r2SCAN+D3(BJ) gives a N substitutional on O (site 1 of 3) in tetragonal Sr2CuSi2O7 (space group P-42_1m, tetragonal) (dopant: N, 7.14%) (remark: doubtful) a calculated largest energy gap near the Fermi level of 2.421 eV.